{"compound": "Pd3C2", "space_group": "P-31m", "method": "r²SCAN", "density ρ [g/cm^3]": 8.67, "energy relative to the most stable decomposition products [meV atom⁻¹]": 68, "energy of cohesion [eV atom⁻¹]": 5.44, "density of states at the Fermi level [per eV per atom]": 0.81}
{"compound": "orthorhombic SnAl₂Si₂", "space_group": "Pmma", "method": "r²SCAN", "density ρ [g/cm^3]": 3.67, "energy relative to the most stable decomposition products [meV atom⁻¹]": 79, "energy of cohesion [eV atom⁻¹]": 3.88, "density of states at the Fermi level [per eV per atom]": 0.23}
{"compound": "MgInSi", "space_group": "P-1", "method": "r²SCAN", "density ρ [g/cm^3]": 4.20, "energy relative to the most stable decomposition products [meV atom⁻¹]": 55, "energy of cohesion [eV atom⁻¹]": 2.98, "density of states at the Fermi level [per eV per atom]": 0.26}
{"compound": "tetragonal CuMnThLaP₂O₂", "space_group": "P4/nmm", "method": "r²SCAN", "density ρ [g/cm^3]": 7.20, "energy of cohesion [eV atom⁻¹]": 5.88, "density of states at the Fermi level [per eV per atom]": 0.21}
{"compound": "L21 AlPd₂Sc", "method": "r²SCAN", "density ρ [g/cm^3]": 7.41, "energy relative to the most stable decomposition products [meV atom⁻¹]": -34, "energy of cohesion [eV atom⁻¹]": 4.92, "density of states at the Fermi level [per eV per atom]": 0.46}
{"compound": "orthorhombic Sn₉In₆Ru₅Nb₇", "space_group": "Pmm2", "system": "no spin", "method": "r²SCAN", "density ρ [g/cm^3]": 7.90, "energy of cohesion [eV atom⁻¹]": 4.52, "density of states at the Fermi level [per eV per atom]": 0.448}
{"compound": "hexagonal Fe₃Mn₈Nb₂Hf₅Sc", "space_group": "P-6m2", "method": "r²SCAN", "density ρ [g/cm^3]": 9.50, "energy relative to the most stable decomposition products [meV atom⁻¹]": 51, "energy of cohesion [eV atom⁻¹]": 4.79, "density of states at the Fermi level [per eV per atom]": 0.69}
{"compound": "orthorhombic Co₄Fe₄Li₇As₈", "space_group": "Pmm2", "method": "r²SCAN", "density ρ [g/cm^3]": 5.12, "energy of cohesion [eV atom⁻¹]": 3.54, "density of states at the Fermi level [per eV per atom]": 0.358}
{"compound": "orthorhombic Ga₂Zn₂O₅", "space_group": "C222₁", "method": "r²SCAN", "density ρ [g/cm^3]": 6.08, "energy relative to the most stable decomposition products [meV atom⁻¹]": 60, "energy of cohesion [eV atom⁻¹]": 4.41}
{"compound": "VCo3", "space_group": "Pm-3m", "method": "r²SCAN", "density ρ [g/cm^3]": 8.73, "energy relative to the most stable decomposition products [meV atom⁻¹]": 42, "energy of cohesion [eV atom⁻¹]": 4.75, "density of states at the Fermi level [per eV per atom]": 0.66}
{"compound": "trigonal AlF", "space_group": "P-3", "method": "r²SCAN", "density ρ [g/cm^3]": 3.03, "energy relative to the most stable decomposition products [meV atom⁻¹]": 188, "energy of cohesion [eV atom⁻¹]": 4.63, "density of states at the Fermi level [per eV per atom]": 0.22}
{"compound": "triclinic SiSO₄", "space_group": "P1", "method": "r2SCAN+rVV10", "density ρ [g/cm^3]": 2.55, "energy relative to the most stable decomposition products [meV atom⁻¹]": 47, "energy of cohesion [eV atom⁻¹]": 5.24}
{"compound": "trigonal MnHoPS", "space_group": "P-3m1", "method": "r2SCAN+rVV10", "density ρ [g/cm^3]": 5.43, "energy relative to the most stable decomposition products [meV atom⁻¹]": 112}
{"compound": "Fe8Rh3Pd", "space_group": "P4/mmm", "method": "r²SCAN", "density ρ [g/cm^3]": 9.21, "energy relative to the most stable decomposition products [meV atom⁻¹]": 24, "energy of cohesion [eV atom⁻¹]": 4.96, "density of states at the Fermi level [per eV per atom]": 0.60}
{"compound": "hexagonal Mg₅B₄", "space_group": "P6/mmm", "method": "r²SCAN", "density ρ [g/cm^3]": 2.11, "energy relative to the most stable decomposition products [meV atom⁻¹]": 96, "energy of cohesion [eV atom⁻¹]": 3.73, "density of states at the Fermi level [per eV per atom]": 0.23}
{"compound": "cubic V₆PS", "space_group": "Pm-3", "method": "r²SCAN", "density ρ [g/cm^3]": 6.36, "energy relative to the most stable decomposition products [meV atom⁻¹]": 109, "energy of cohesion [eV atom⁻¹]": 4.88, "density of states at the Fermi level [per eV per atom]": 0.43}
{"compound": "orthorhombic SrBr₂", "space_group": "Pnma", "method": "r²SCAN", "density ρ [g/cm^3]": 3.90, "energy relative to the most stable decomposition products [meV atom⁻¹]": -829, "energy of cohesion [eV atom⁻¹]": 3.91, "experiment": "SrBr2 (P4/n): cohesive energy 263.6 kcal/mol; SrBr2 (tetragonal, P4/n): density 4.216 g/cm³ (298 K)"}
{"compound": "triclinic MoVTi₂Te₅", "space_group": "P-1", "method": "r2SCAN+rVV10", "density ρ [g/cm^3]": 6.62, "energy relative to the most stable decomposition products [meV atom⁻¹]": 66, "energy of cohesion [eV atom⁻¹]": 4.33, "density of states at the Fermi level [per eV per atom]": 0.15}
{"compound": "gadolinium aluminum garnet (Al₅Gd₃O₁₂)", "method": "r²SCAN", "density ρ [g/cm^3]": 5.98, "energy relative to the most stable decomposition products [meV atom⁻¹]": -7, "energy of cohesion [eV atom⁻¹]": 6.72, "experiment": "density 5.95 g/cm³ (garnet)"}
{"compound": "InC", "space_group": "P-3m1", "method": "r2SCAN+rVV10", "density ρ [g/cm^3]": 4.52, "energy relative to the most stable decomposition products [meV atom⁻¹]": 227, "energy of cohesion [eV atom⁻¹]": 4.95, "density of states at the Fermi level [per eV per atom]": 0.38}
{"compound": "trigonal Sn₃PtO₅", "space_group": "P-3m1", "method": "r2SCAN+rVV10", "density ρ [g/cm^3]": 8.36, "energy relative to the most stable decomposition products [meV atom⁻¹]": 298, "energy of cohesion [eV atom⁻¹]": 4.83, "density of states at the Fermi level [per eV per atom]": 0.07}
{"compound": "monoclinic PtGeO₃", "space_group": "Pm", "method": "r²SCAN", "density ρ [g/cm^3]": 10.05, "energy relative to the most stable decomposition products [meV atom⁻¹]": 63, "energy of cohesion [eV atom⁻¹]": 4.85, "density of states at the Fermi level [per eV per atom]": 0.12}
{"compound": "orthorhombic Ir₂BiO₇", "space_group": "Imma", "method": "r2SCAN+rVV10", "density ρ [g/cm^3]": 8.96, "energy relative to the most stable decomposition products [meV atom⁻¹]": 71, "energy of cohesion [eV atom⁻¹]": 4.66, "density of states at the Fermi level [per eV per atom]": 0.32}
{"compound": "triclinic CuSrF₆", "space_group": "P-1", "method": "r²SCAN", "density ρ [g/cm^3]": 4.54, "energy relative to the most stable decomposition products [meV atom⁻¹]": -5, "energy of cohesion [eV atom⁻¹]": 3.80}